Simulation summary

Q: What does r2SCAN ΔSCF on HSE06 geometries give for a C atom (bonded to 4 Si at 1.88 to 1.89 Å; 6.8 Å into the 4H-SiC from the interface) in a stack of heterostructure of SiO2 on 4H-SiC with (11-20) substrate orientation (remark: atoms' shifts narrowly missed their lab check; one small model of the interface)?
A: The C 1s binding energy shift relative to the average inside the 4H-SiC is 0.00 eV.

Q: What does r2SCAN ΔSCF on r2SCAN+rVV10 geometries give for a C atom (in a molecule with no bond to the surface; bonded to 2 C and N) of intact adsorbed aniline on silylated SiO2 (α-cristobalite, (101) face) with 2.4 –OSi(CH₃)₃ and 2.4 residual OH per nm² (adsorbate coverage of 0.61 per nm²) (remark: not checked against measurements; one of several forms of this termination)?
A: The C 1s core-level shift relative to C bonded to N and 2 C in gas-phase aniline is -0.95 eV, the initial-state part of the C 1s shift (relative to C bonded to N and 2 C in gaseous aniline) is -0.06 eV and the final-state (screening) part of the C 1s shift (relative to C bonded to N and 2 C in gaseous aniline) is -0.89 eV.

Q: What does r2SCAN ΔSCF on r2SCAN+rVV10 geometries give for a C atom (bonded to 3 H and C; one of 4 alike) of intact adsorbed Si(OEt)4 on bare (100)-oriented silicon surface with asymmetric dimers in a primitive (2×2) pattern (adsorbate coverage of 0.85 per nm²) (remark: not checked against measurements; at best metastable, as a reacted form is lower)?
A: The core-level C 1s binding-energy shift (relative to C bonded to 3 H and C in gaseous Si(OEt)4) is -0.24 eV, the initial-state part of the C 1s shift (relative to C bonded to 3 H and C in gaseous Si(OEt)4) is 1.33 eV and the final-state (screening) part of the C 1s shift (relative to C bonded to 3 H and C in gaseous Si(OEt)4) is -1.57 eV.

Task: estimate the PBEsol ΔSCF on r2SCAN+rVV10 geometries result for a C atom (bonded to 3 H and Al; one of 2 alike) of intact adsorbed AlMe2(OiPr) on amorphous Al2O3 with a surface OH density of 7.2 nm⁻² (adsorbate coverage of 0.90 per nm²) (remark: not checked against measurements; one small patch, and a learned potential made the glass; the surface is metastable, as it has a lower form; a bond of the surface opens).
Answer: ΔBE(C 1s) vs. C bonded to 3 H and Al in AlMe2(OiPr)(g) -1.46 eV

Task: estimate the PBEsol ΔSCF on r2SCAN+rVV10 geometries result for a C atom (in a molecule with no bond to the surface; bonded to 2 H and 2 C; one of 2 alike) of intact adsorbed Ru(EtCp)2 on pristine NiAl(110) (adsorbate coverage of 1.08 per nm²) (remark: not checked against measurements; the hole is probably overscreened in this small cell).
Answer: core-level C 1s binding-energy shift (relative to C bonded to 2 H and 2 C in gaseous Ru(EtCp)2, after adding the adsorbate-free surface's work function) -0.38 eV

Q: What does r2SCAN ΔSCF on r2SCAN+rVV10 geometries give for a C atom (bonded to 3 H and N; one of 2 alike) of intact adsorbed Me2NNH2 on pristine Cu(111) (adsorbate coverage of 1.14 per nm²) (remark: not checked against measurements; the hole is probably overscreened in this small cell)?
A: The core-level C 1s binding-energy shift (relative to C bonded to 3 H and N in gaseous Me2NNH2, after adding the adsorbate-free surface's work function) is -0.24 eV and the final-state (screening) part of the C 1s shift (relative to C bonded to 3 H and N in gaseous Me2NNH2, after adding the adsorbate-free surface's work function) is -2.23 eV.

Task: estimate the RPBE ΔSCF on r2SCAN+rVV10 geometries result for a C atom (bonded to 3 H and N, and to Rh of the surface) of intact adsorbed Ta(NMe2)5 on bare Rh(111) (coverage 1.01 per nm²) (remark: not checked against measurements; at best metastable, as a reacted form is lower).
Answer: C 1s core-electron binding energy shift ΔCEBE relative to C with 3 H and N as bonded neighbours in Ta(NMe2)5 vapour, after adding the work function of the surface without the adsorbate -0.68 eV

Task: estimate the r2SCAN ΔSCF on r2SCAN+rVV10 geometries result for a C atom (in C3H3N2; bonded to H, C and N; one of 2 alike) of reacted imidazole (split into C3H3N2 (on Mo) and H (on Mo)) on O-covered Mo(110) (0.50 ML, threefold sites, 2×1) (adsorbate coverage of 0.89 per nm²) (remark: not checked against measurements; other products may be lower).
Answer: core-level C 1s binding-energy shift (relative to C bonded to H, C and N in gaseous imidazole, 1.37 and 1.37 Å from its heavy neighbours, after adding the adsorbate-free surface's work function) -0.59 eV, initial-state part of the C 1s shift (relative to C bonded to H, C and N in gaseous imidazole, 1.37 and 1.37 Å from its heavy neighbours, after adding the adsorbate-free surface's work function) 1.90 eV and final-state (screening) part of the C 1s shift (relative to C bonded to H, C and N in gaseous imidazole, 1.37 and 1.37 Å from its heavy neighbours, after adding the adsorbate-free surface's work function) -2.49 eV

Q: What does RPBE ΔSCF on r2SCAN+rVV10 geometries give for a C atom (in C3H5O2; bonded to 3 H and C) of reacted EtCOOH (split into C3H5O2 (on Ti) and H (on Ti)) on pristine TiN(100) (adsorbate coverage of 0.86 per nm²) (remark: not checked against measurements; other products may be lower; the hole is probably overscreened in this small cell; a charge-transfer final state, so the main line may lie higher)?
A: The C 1s binding energy shift relative to C bonded to 3 H and C in gas-phase propionic acid, after adding the work function of the adsorbate-free surface is -2.20 eV.

Task: estimate the r2SCAN ΔSCF result for a H_{i}-C_{B} pair in c-boron nitride (charge 0, atom: C with 1 H at 1.08 Å and 3 N at 1.48 Å, part of the defect) (remark: such values missed their lab check).
Answer: C 1s core-level binding energy shift relative to substitutional C on the N site in charge state -1 5.45 eV, initial-state C 1s binding-energy shift with respect to the C_N defect with charge -1 5.47 eV and final-state contribution to the C 1s core-level shift relative to C on the N site in charge state -1 -0.02 eV

Task: estimate the HSE06 ΔSCF on r2SCAN+rVV10 geometries result for a C atom (in C4H10Al; bonded to 3 H and C; C-C 1.54 Å) of reacted AlEt3 (split into C4H10Al (on O) and C2H5 (on Ga)) on amorphous InGaZnO4 with a surface OH density of 6.9 nm⁻² (adsorbate coverage of 0.86 per nm²) (remark: not checked against measurements; one small patch, and a learned potential made the glass; the surface is metastable, as it has a lower form; other products may be lower).
Answer: C 1s BE shift from gas-phase Et3Al (reference atom: C bonded to 3 H and C) -0.39 eV

Task: estimate the HSE06 ΔSCF on r2SCAN+rVV10 geometries result for a C atom (bonded to O and 2 C, and to N of the surface) of intact adsorbed hexafluoroacetylacetone (enol) on β-Si3N4(0001) (6.0 NH2/nm², 6.0 NH/nm²) (adsorbate coverage of 0.67 per nm²) (remark: not checked against measurements; at best metastable, as a reacted form is lower).
Answer: C 1s core-level shift vs. gas-phase hexafluoroacetylacetone (reference C bonded to O and 2 C, 1.31, 1.36 and 1.52 Å from its non-H neighbours) -2.29 eV

Q: What does HSE06 ΔSCF on r2SCAN+rVV10 geometries give for a C atom (bonded to 3 H and Si; one of 3 alike) of intact adsorbed SiHMe3 on hydroxylated monoclinic HfO2(-111), with 2.3 terminal OH and 2.3 bridging OH per nm² (coverage 0.76 per nm²) (remark: not checked against measurements)?
A: The core-level C 1s binding-energy shift (relative to C bonded to 3 H and Si in gaseous SiHMe3) is -0.31 eV.

Q: What does RPBE ΔSCF on r2SCAN+rVV10 geometries give for a C atom (bonded to H, 2 C and Ru; one of 5 alike) of intact adsorbed (2,4-dimethylpentadienyl)(ethylcyclopentadienyl)ruthenium on Ru(0001) with a quarter monolayer of atomic oxygen adsorbed at hcp hollows in a (2×2) arrangement (adsorbate coverage of 0.99 per nm²) (remark: not checked against measurements)?
A: The core-level C 1s binding-energy shift (relative to C bonded to H, 2 C and Ru in gaseous Ru(EtCp)(dmpd), 1.43, 1.43 and 2.18 Å from its heavy neighbours, after adding the adsorbate-free surface's work function) is 0.19 eV.

Task: estimate the r2SCAN ΔSCF on r2SCAN+rVV10 geometries result for a C atom (bonded to H, 2 C and Zr; one of 5 alike) of intact adsorbed ZrCp(NMe2)3 on pristine Ir(111) (adsorbate coverage of 0.98 per nm²) (remark: not checked against measurements; at best metastable, as a reacted form is lower; the hole is probably overscreened in this small cell; a charge-transfer final state, so the main line may lie higher).
Answer: core-level C 1s binding-energy shift (relative to C bonded to H, 2 C and Zr in gaseous ZrCp(NMe2)3, after adding the adsorbate-free surface's work function) 0.74 eV and final-state (screening) part of the C 1s shift (relative to C bonded to H, 2 C and Zr in gaseous ZrCp(NMe2)3, after adding the adsorbate-free surface's work function) -1.52 eV

Task: estimate the r2SCAN ΔSCF on r2SCAN+rVV10 geometries result for a C atom (bonded to 3 H and In, and to Ti of the surface) of intact adsorbed InMe3 on clean C54 TiSi2(001) surface (adsorbate coverage of 0.64 per nm²) (remark: not checked against measurements; the thin slab distorts; the surface is metastable, as it has a lower form; at best metastable, as a reacted form is lower).
Answer: C 1s core-level shift relative to C bonded to 3 H and In in gas-phase InMe3, with the work function of the adsorbate-free surface added -2.03 eV, initial-state part of the C 1s shift (relative to C bonded to 3 H and In in gaseous InMe3, after adding the adsorbate-free surface's work function) 0.43 eV and final-state (screening) part of the C 1s shift (relative to C bonded to 3 H and In in gaseous InMe3, after adding the adsorbate-free surface's work function) -2.46 eV

Q: What does HSE06 ΔSCF on r2SCAN geometries give for N on C's site next to a vacancy of Si in 4H-SiC [P63mc] (4H polytype, charge -3, on the Si site with 4 C at 1.88 to 1.89 Å and the C site with 4 Si at 1.88 to 1.90 Å, atom: C with 3 Si at 1.77 to 1.78 Å, 2.1 Å from the defect) (remark: such values missed their lab check)?
A: The ΔE_B(C 1s) relative to the same site in the perfect lattice is -3.07 eV and the C 1s core-level binding energy shift relative to the average over C sites in the perfect crystal is -3.10 eV.

Task: estimate the PBEsol ΔSCF on r2SCAN+rVV10 geometries result for a C atom (in C4H10AlO; bonded to 3 H and C; one of 2 alike) of reacted AlMe2(OiPr) (split into C4H10AlO (on W) and CH3 (on W)) on pristine W(110) (adsorbate coverage of 0.88 per nm²) (remark: not checked against measurements; other products may be lower).
Answer: core-level C 1s binding-energy shift (relative to C bonded to 3 H and C in gaseous AlMe2(OiPr), after adding the adsorbate-free surface's work function) -0.66 eV

Task: estimate the PBEsol ΔSCF on r2SCAN+rVV10 geometries result for a C atom (in C2H5Zn; bonded to 3 H and C) of reacted ZnEt2 (split into C2H5Zn (on Ge) and C2H5 (on Ge)) on bare (100)-oriented germanium surface with asymmetric dimers in a primitive (2×2) pattern (adsorbate coverage of 0.78 per nm²) (remark: not checked against measurements; other products may be lower).
Answer: core-level C 1s binding-energy shift (relative to C bonded to 3 H and C in gaseous ZnEt2) -1.33 eV

Q: What does RPBE ΔSCF on r2SCAN+rVV10 geometries give for a C atom (bonded to 2 F, and to 2 Ru of the surface) of intact adsorbed CF2 on bare RuAl(110) (coverage 1.00 per nm²) (remark: not checked against measurements; at best metastable, as a reacted form is lower)?
A: The C 1s binding energy shift relative to C bonded to 2 F in gas-phase CF2, with the work function of the adsorbate-free surface added is -6.56 eV.

Q: What does r2SCAN ΔSCF on r2SCAN+rVV10 geometries give for a C atom (bonded to 2 O and C) of intact adsorbed acetic acid on Si0.5Ge0.5(100)-p(2×2) (clean, asymmetric-dimer model) (adsorbate coverage of 0.82 per nm²) (remark: not checked against measurements; one random arrangement of the alloy; less sure, as electrons probably drifted into a level that the hole pulls down)?
A: The C 1s binding energy shift relative to C bonded to 2 O and C in gas-phase AcOH is -1.75 eV and the final-state contribution to the C 1s core-level shift relative to C bonded to 2 O and C in gas-phase AcOH is -4.30 eV.

Q: What does r2SCAN ΔSCF on r2SCAN+rVV10 geometries give for a C atom (in C5H5; bonded to H and 2 C, and to Si of the surface) of reacted MgCp2 (split into C5H5Mg (on Ni) and C5H5 (on Ni and Si)) on bare Pnma-NiSi(010) (shortest cell edge along b) (adsorbate coverage of 0.89 per nm²) (remark: not checked against measurements; the thin slab distorts; the surface is metastable, as it has a lower form; other products may be lower)?
A: The core-level C 1s binding-energy shift (relative to C bonded to H, 2 C and Mg in gaseous MgCp2, after adding the adsorbate-free surface's work function) is -0.92 eV, the initial-state part of the C 1s shift (relative to C bonded to H, 2 C and Mg in gaseous MgCp2, after adding the adsorbate-free surface's work function) is 1.43 eV and the final-state (screening) part of the C 1s shift (relative to C bonded to H, 2 C and Mg in gaseous MgCp2, after adding the adsorbate-free surface's work function) is -2.35 eV.

Q: What does r2SCAN ΔSCF on r2SCAN+rVV10 geometries give for a C atom (in CHO; bonded to H and O, and to Co of the surface) of reacted HCOOH (split into OH (on Si) and CHO (on Co and Si)) on clean CoSi2(111) with the surface stacking sequence Si/Co/Si (adsorbate coverage of 0.91 per nm²) (remark: not checked against measurements; other products may be lower)?
A: The C 1s core-electron binding energy shift (ΔCEBE) relative to C attached to H and 2 O in an isolated HCOOH molecule, after adding the adsorbate-free slab's work function is -5.57 eV, the initial-state part of the C 1s shift (relative to C bonded to H and 2 O in gaseous HCOOH, after adding the adsorbate-free surface's work function) is -0.18 eV and the final-state (screening) part of the C 1s shift (relative to C bonded to H and 2 O in gaseous HCOOH, after adding the adsorbate-free surface's work function) is -5.39 eV.

Task: estimate the HSE06 ΔSCF on r2SCAN+rVV10 geometries result for a C atom (in C6H18HfN3; bonded to 3 H and N; one of 6 alike) of the adsorbed product of the step O-H* + Hf(NMe2)4 → O-Hf(NMe2)3* + HNMe2 on hydroxylated wurtzite ZnO(0001) with a bridging OH density of 5.6 × 10¹⁴ cm⁻² (adsorbate coverage of 0.92 per nm²) (remark: not checked against measurements; the slab has an unscreened polarization field; the product may have lower forms).
Answer: C 1s binding energy shift relative to C bonded to 3 H and one N in gas-phase TDMAH -1.97 eV

Task: estimate the r2SCAN ΔSCF on r2SCAN+rVV10 geometries result for a C atom (in C4H12N, which has no bond to the surface; bonded to 2 H, N and C) of reacted BuNH2 (turned into C4H12N (with H from the slab, with no bond to the surface)) on hydroxylated anatase TiO2(001) slab with 4.7 terminally bound OH per nm² of surface (adsorbate coverage of 0.78 per nm²) (remark: not checked against measurements; the real surface's full reconstruction is left out; other products may be lower).
Answer: core-level C 1s binding-energy shift (relative to C bonded to 2 H, N and C in gaseous BuNH2) 0.94 eV, initial-state part of the C 1s shift (relative to C bonded to 2 H, N and C in gaseous BuNH2) 2.06 eV and final-state (screening) part of the C 1s shift (relative to C bonded to 2 H, N and C in gaseous BuNH2) -1.12 eV